Calculated properties

tetragonal Mg2CuGaTe4 (I-42m, tetragonal)
functional: GGA-PBEsol
remark: doubtful
CBM effective mass: 0.11 m_0

triclinic Tl2H2TeSe (P-1, triclinic)
functional: rVV10
remark: doubtful: it relaxed to a cell whose proportions differ from the given one's by over 8%
CBM effective mass: 0.29 m_0

tetragonal SiGe9 (I-4m2, tetragonal)
functional: r²SCAN
CBM effective mass: 0.14 m_0

cubic CsPN2 (Fd-3m, cubic)
functional: vdW-DF-cx
CBM effective mass: 0.43 m_0

Sr2AuP (R3m)
functional: GGA-PBEsol
CBM effective mass: 0.36 m_0

cubic LuSeCl (F-43m, cubic)
functional: r²SCAN
CBM effective mass: 0.50 m_0

trigonal Pb3Zn3Se5Te (P3m1, trigonal)
functional: DFT-LDA
remark: doubtful: the gap is so narrow that the bands may be inverted
CBM effective mass: 0.76 m_0

orthorhombic Hf2N2Se (Immm, orthorhombic)
functional: WC
remark: doubtful
CBM effective mass: 0.39 m_0